We ran r2SCANh on Ag15Al8RhB8Se32 (P-4) and found that its cell volume per atom is 22 Å³/atom.